Calculated properties

(101)-oriented alpha-cristobalite SiO<sub>2</sub> with 4.9 Q3 Si-OH surface sites per nm², band of the O-H stretch of weakly hydrogen-bonded OH bonded to Si (the highest in wavenumber of 3 such; one mode per cell) at the reacting site after the step O-H* + HfI4 → O-HfI3* + HI, 1.6 nm² cell | HSE06-D3(BJ) (remark: not checked against measurements; the product may have lower forms) | infrared intensity (per cell, field normal to the surface): 4.4 km/mol
bare Co(0001) substrate, ordered monolayer of the phosphonic acid C6H6F9O3P (R-PO(OH)2 → RPO3H* + ½ H2, R = 1H,1H,2H,2H-perfluorohexyl), 3.81 molecules per nm², 2 per cell | optB88-vdW on rev-vdW-DF2 geometries (remark: not checked against measurements) | reaction energy per molecule (from the uncoated surface and the gas, negative if favourable): -2.54 eV
a Ge dangling bond (backed by three O) with added H near the interface of GeO2 on Ge(001), 3.6 Å into the amorphous GeO2 from interface 2 | HISS (remark: one site in one model; a nearby site is lower; a lower state of another sort isn't counted; a lower structure may be missing; not checked against measurements) | binding energy (positive if bound) relative to a free H atom (charge 0 before and after): 3.69 eV | binding energy (positive if bound) relative to a free H atom (Fermi level at mid-gap of Ge): 3.69 eV
hafnium zirconate (Pc), antimony at the hafnium position (Sb<sub>Hf</sub>), net spin 0 μB at charge -3 and 1 μB at charge -4, in a metastable form at charge -4 | r2SCAN (remark: one charge is never the lowest (negative U); the same atoms are lower as another defect; one charge would lose its carrier to a band) | mass-weighted displacement ΔQ between the charge states (-3/-4): 4.21 amu^½ Å | largest displacement of an atom between the charge states (-3/-4): 0.27 Å
diamond cubic Si (Fd-3m), Ga on Si's site next to interstitial Mn, net spin 5 μB at charge +1 and 4 μB at charge 0 | DD-r2SCAN (remark: from an extrapolated curve; such barriers missed their lab check, and real ones can be far lower) | classical capture barrier from the configuration-coordinate curves (electron capture at charge +1): 0.35 eV
N on Si's site near the interface of SiO2 on Si(001) (model 2), 0.8 Å into the amorphous SiO2 from interface 1 | r2SCAN (remark: one site in one model; one charge is only metastable; includes a wider rearrangement of the stack; the same calculation in HSE06 missed its lab check) | transition level above valence band of Si (0/-1): -0.06 eV
gaseous WCl5(NMe3)⁺, singlet, cation of: pentachloro(trimethylamine)tungsten | ωB97X-D3(BJ) | Hirshfeld charge on the W atom: 0.62 e | least positive Hirshfeld charge on one Cl atom: 0.00 e | most positive Hirshfeld charge on one Cl atom: 0.06 e | Hirshfeld charge on the trimethylamine ligand: 0.33 e
bixbyite In2O3 (Ia-3), Zn on In's site next to Zr on In's site, in its lowest form at each charge | DD-r2SCAN (remark: not checked against measurements) | lowest principal value of the elastic dipole (positive if it expands the crystal) (charge 0): -5.9 eV | middle principal value of the elastic dipole (positive if it expands the crystal) (charge 0): -4.6 eV | highest principal value of the elastic dipole (positive if it expands the crystal) (charge 0): -4.3 eV
otherwise bare Si<sub>0.5</sub>Ge<sub>0.5</sub>(001)-2×1 surface, biaxially strained by −2.0% to match the in-plane lattice of Si, reaction SiHCl2* → SiHCl* + Cl* (decomposition of an adsorbed fragment; the group's Cl moves to a surface Si atom that is three or more bonds from its site, and its Si atom bonds to a surface Si atom that is two bonds from its site) at the two atoms of one dimer (Si-SiHCl2 and Si-H), 2.36 nm² cell | r2SCAN+rVV10 (remark: a state with two lone dangling bonds may have a lower, spin-polarized form; one random arrangement of the alloy) | length of the new Cl-Si bond in the product: 2.08 Å | length of the new Si-Si bond in the product: 2.38 Å
Ga substituting for Si near the Si<sub>3</sub>N<sub>4</sub>/GaN interfaces on both polar faces, 0.8 Å into the amorphous Si3N4 from interface 2, the N face, (000-1), of GaN against Si3N4, at a site bonded to 4 N, Fermi level at the VBM of GaN, against α-Ga and Si | r2SCAN (remark: one site in one model; not checked against measurements) | formation energy (charge -1): 3.71 eV
gas-phase formation of Ti(CH<sub>3</sub>)F<sub>3</sub> and Ga(CH<sub>3</sub>)<sub>2</sub>F from TiF<sub>4</sub> and Ga(CH<sub>3</sub>)<sub>3</sub> via ligand exchange | PBE0-D3(BJ) on a saddle from the learned potential OrbMol-v2 (remark: not checked against measurements; DFT didn't confirm this saddle) | transition-state electronic energy relative to the separated reactants (singlet path, step 2 of 2): 4.1 kJ/mol
the aqueous conversion of [WO2(C2H2O3)(OH)]⁻ (distorted square pyramidal, singlet, ligand bound by 1 alcohol O and 1 carboxyl O) to [WO(C2H2O3)(OH)3]⁻ (octahedral, singlet, ligand bound by 1 alcohol O and 1 carboxyl O), balanced by liquid water; ligand, in any protonation state: glycolate | PBE0-D3(BJ)/SMD//B3LYP-D4 with no outer waters (remark: not checked against measurements) | standard Gibbs energy change at 25 °C: 26.4 kJ/mol
non-crystalline In-Ga oxide of metal composition In:Ga = 1:2, Ga atom (neighbours O at 1.81, 1.86 and 1.93 Å; H at 1.58 Å; nearest metal Ga at 3.18 Å; 1.58 Å from the defect) at an O vacancy holding one H (charge -1; as H on metal; the missing O was bonded to 2 In and 1 Ga; nearest metals Ga at 1.6 Å, In at 2.4 Å, In at 2.5 Å, Ga at 3.2 Å and Ga at 3.4 Å) | r2SCAN (remark: such values missed their lab check; a learned potential made the glass; metals trap two of the electrons, and in HSE06 such forms are almost never as stable as charge +1; includes a lasting rearrangement of the glass; the sign means little, as η is near 1) | quadrupole coupling C_Q of ⁷¹Ga: -22.2 MHz | field-gradient asymmetry η: 0.93
oxygen at an interstitial site near the junction of orthorhombic-phase Hf<sub>0.5</sub>Zr<sub>0.5</sub>O<sub>2</sub>(100) and amorphous SiO<sub>2</sub>, 0.8 Å into the amorphous SiO2 from interface 2, bonded to 1 O + 1 Si at charge +2, bonded to 1 Hf + 2 Si at charge -2, Fermi level at the VBM of orthorhombic Hf0.5Zr0.5O2, against O2 molecules | HSE06 (remark: one site in one model; not converged with the cell's size; not checked against measurements) | formation energy (charge -2): 6.15 eV
Ta(CH<sub>3</sub>)<sub>3</sub>(OH)Cl + H<sub>2</sub>O → Ta(CH<sub>3</sub>)<sub>3</sub>(OH)<sub>2</sub> + HCl (gas-phase protonolysis) | transition-state theory with Eckart tunneling on ωB97M-V//ωB97X-D3(BJ) (remark: this method missed its lab check on rates) | log10 of the rate constant in cm³ molecule⁻¹ s⁻¹ (100 °C, high-pressure limit): -18.1 | log10 of the rate constant in cm³ molecule⁻¹ s⁻¹ (200 °C, high-pressure limit): -17.1 | log10 of the rate constant in cm³ molecule⁻¹ s⁻¹ (300 °C, high-pressure limit): -16.4 | log10 of the rate constant in cm³ molecule⁻¹ s⁻¹ (400 °C, high-pressure limit): -15.8
zirconium (P6<sub>3</sub>/mmc), in shear on (0001) along [2-1-10], other stresses relaxed | PBEsol | true shear stress (at 1.4% shear strain): 0.31 GPa | true shear stress (at 3.5% shear strain): 0.77 GPa | true shear stress (at 7% shear strain): 1.53 GPa | true shear stress (at 10.5% shear strain): 2.10 GPa | true shear stress (at 12.2% shear strain): 2.27 GPa | true shear stress (at 14% shear strain): 2.36 GPa
aqueous cleavage of the Si-O bond of SiF3-OAl(OH)3⁻ (a cluster model of a silicate of Al) by acid hydrolysis with H3O⁺, 3 further explicit waters, etchant at 1 mol/L, associative path | ωB97M-V/SMD//B3LYP-D4 (remark: this method missed its lab check; includes the metal's uptake of water; the metal may hold too few waters; forms with a further bridge, which can be much lower, were left out) | electronic energy of the reactant complex relative to the separated reactants: -88.6 kJ/mol | electronic energy of the first transition state relative to the separated reactants (Si-O forms and H transfer): -49.9 kJ/mol | electronic energy of the first intermediate relative to the separated reactants (adduct): -104.0 kJ/mol | electronic energy of the second transition state relative to the separated reactants (H transfer): -56.1 kJ/mol | electronic energy of the second intermediate relative to the separated reactants (adduct): -80.7 kJ/mol | electronic energy of the third transition state relative to the separated reactants (Si-O breaks): -45.8 kJ/mol
non-crystalline In-Ga oxide of metal composition In:Ga = 3:1, In atom (bonded to 7 O; to 6 O without the defect; 3.76 Å from the defect) at an O vacancy (charge 0; the missing O was bonded to 2 In and 2 Ga; nearest metals Ga at 1.5 Å, Ga at 1.7 Å, In at 2.5 Å, In at 2.7 Å and In at 3.6 Å) | LAK on r2SCAN geometries (remark: such values missed their lab check, which had only other elements; a learned potential made the glass) | quadrupole coupling C_Q of ¹¹⁵In: 158 MHz
CH3C(CH)OH adsorbed on Ir(100) | rev-vdW-DF2 | net Bader charge on the adsorbate: -0.26 e | work function change on adsorption (one adsorbate per 1.19 nm²): -0.68 eV | highest harmonic wavenumber of the adsorbate: 3483 cm-1
wurtzite gallium(III) nitride (P6<sub>3</sub>mc), manganese-arsenic pair (Mn<sub>Ga</sub>–As<sub>N</sub>), charge +1, spin 3/2, about Cs symmetry | HSE06 | net spin on all the As atoms: -0.20 electrons | net spin on all the Ga atoms: 0.07 electrons | net spin on all the Mn atoms: 3.24 electrons | net spin on all the N atoms: -0.11 electrons
amorphous In-Ga-Zn oxide (In:Ga:Zn = 1:1:2), O atom (bonded to 1 In, 1 Ga and 2 Zn at 1.87 to 2.30 Å), defect-free, quenched sample 7 | HSE06 on r2SCAN geometries (remark: such values missed their lab check; a learned potential made the glass) | quadrupole coupling C_Q of ¹⁷O: -3.32 MHz
AlH2(dmap) adsorbed on Al/Cu-terminated θ-CuAl2(101), dmap: 1-dimethylamino-2-propoxide | r2SCAN+rVV10//rev-vdW-DF2 (remark: the same calculation in rev-vdW-DF2 missed its lab check; a bond is so stretched that an adsorbate may be little more than its pieces) | adsorption energy (negative if bound): -2.23 eV | formation energy (against Al(s), CH4(g), H2O(g), NH3(g) and H2(g)): 2.06 eV
Cu3Al (Pmmn), free-standing 0.84 nm thick (100) film, with the a axis shorter than b, 4 atomic layers, 300 K, current along [010] | r2SCAN (remark: not checked against measurements) | ballistic conductance per width (Fermi level shifted by -0.2 eV): 10.5 G₀/nm | ballistic conductance per width (Fermi level shifted by -0.1 eV): 9.79 G₀/nm | ballistic conductance per width (Fermi level shifted by +0.1 eV): 10.1 G₀/nm | ballistic conductance per width (Fermi level shifted by +0.2 eV): 10.3 G₀/nm
V_O near the SiO<sub>2</sub>/Al<sub>0.25</sub>Ga<sub>0.75</sub>N interface on the polar faces of Al<sub>0.25</sub>Ga<sub>0.75</sub>N, 3.0 Å into the amorphous SiO2 from interface 1, the metal face, (0001), of Al0.25Ga0.75N against SiO2, total charge 0, reaction: Si-Si + H2O → Si-OH + H-Si | HSE06 (remark: one path at one site in one model; may include a change elsewhere in the stack; more than one step, with one saddle converged; not checked against measurements) | reverse barrier: 2.80 eV
cubic yttrium(III) oxide, copper at the yttrium position (Cu<sub>Y</sub>), on the Y site with 6 O neighbours at a mean 2.28 Å, net spin 1 μB at charge +1 and 2 μB at charge 0, in a metastable form at charge +1 | r2SCAN (remark: may be a broken-symmetry spin state; the host itself traps this carrier about as well; this method missed its lab check) | transition level above valence band (+1/0): 0.22 eV | transition level below conduction band (+1/0): 4.46 eV
a-ZrO<sub>2</sub>, reaction Zr-O + CH3OH → Zr-OCH3 + H-O of one molecule with one Zr-O bond, at one 2.02 Å bond picked for a low transition state, with the attacked Zr bonded to 6 O, and the leaving O to 3 Zr at angles of 130° and 132° to the bond | rev-vdW-DF2 on r2SCAN+rVV10 geometries (remark: barely checked against measurements; a learned potential made the glass; other bonds change too; probably about 0.2 eV too low, to judge by coupled cluster on molecules; the search is unsure in glasses with a metal; the attacked bond doesn't fully break) | transition-state energy (relative to the free gas and the empty glass): 1.24 eV | activation barrier (from the molecule's lowest state beside the bond): 0.74 eV
bare InAs(110), S atom (in SH; bonded to H, and to In of the surface) of the adsorbed product of the step H2S → SH* + H* (H2S dissociates at a bond to H), coverage 0.64 per nm² | HSE06 ΔSCF on r2SCAN+rVV10 geometries (remark: not checked against measurements; the product may have lower forms) | core-level S 2p3/2 binding-energy shift (relative to S bonded to 2 H in gaseous H2S): -4.23 eV
gaseous RhHCl, name: chlorohydridorhodium | binary-encounter-Bethe (BEB) theory on G0W0 levels//ωB97X-D3(BJ) (remark: not checked against measurements) | peak total electron-impact ionization cross section: 10.7 Å² | electron energy at the peak of the ionization cross section: 72 eV
α-Al2O3 (R-3c), Mg on Al's site, net spin 2 μB at charge +1 and 1 μB at charge 0 | HSE06 | transition level above valence band (+1/0): 0.29 eV | transition level below conduction band (+1/0): 7.82 eV
a-InGaZnO (In:Ga:Zn = 1:1:4), O atom (neighbours Zn at 1.95 Å (which has 4 O), Zn at 1.98 Å (4 O), Zn at 1.98 Å (4 O), Zn at 1.99 Å (4 O)), defect-free, quenched sample 2, rearranged to a lower form, 1 eV broadening, energy scale calibrated to ZnO's measured peak | r2SCAN with a full core hole (remark: such values missed their lab check; a learned potential made the glass) | onset of the O K-edge absorption (where the cross-section reaches 0.25 Mb): 532.23 eV | centroid of the O K-edge absorption (over 528 to 548 eV): 538.65 eV | peak energy of the O K-edge absorption (1st of 4 peaks): 535.2 eV | peak energy of the O K-edge absorption (2nd of 4 peaks): 537.2 eV | peak energy of the O K-edge absorption (3rd of 4 peaks): 542.8 eV | peak energy of the O K-edge absorption (4th of 4 peaks): 545.1 eV
the reaction CH4* → CH3* + H* on Si/Ti-terminated Ti5Si3(0001) | RPBE//rev-vdW-DF2 (remark: the program warned about an electronic state; the reactant is unbound in this method, so this means little) | activation barrier from the adsorbed reactant: 0.82 eV
AlSc (Pm-3m), vacancy-mediated yttrium diffusion, starting from Y on Al's site and a vacancy of Al, whose lowest pair has Y moved to Sc's site | PBEsol on r2SCAN geometries (remark: not checked against measurements; the host rearranges differently round the pair and the lone vacancy) | solute-vacancy binding energy (positive if they attract): 0.60 eV